Computed values

We ran r²SCAN on the complex formed by a C-for-Si substitution and a Mg-for-Si substitution in alpha-quartz silica in P3₂21, No. 154 (in the q = -2 charge state) and found that its Bader charge of O (one atom 3.0 Å from the defect's centre) is -1.58 e, its Bader charge of Si (one atom 3.2 Å from the defect's centre) is 3.23 e, its Bader charge of O (one atom 3.3 Å from the defect's centre) is -1.62 e, its Bader charge of Si (one atom 3.5 Å from the defect's centre) is 3.22 e, its Bader charge of Si (one atom 3.6 Å from the defect's centre) is 3.21 e and its Bader charge of Si (one atom 3.8 Å from the defect's centre) is 3.22 e.
When an Au-for-Hf substitution in monoclinic hafnium oxide (charge -1, atom: O with 3 Hf at 2.04 to 2.16 Å, 3.0 Å from the defect) is calculated with r²SCAN, the Bader charge of O (ground state) is -1.30 e and the change in the Bader charge of O (from the perfect crystal) is 0.05 e.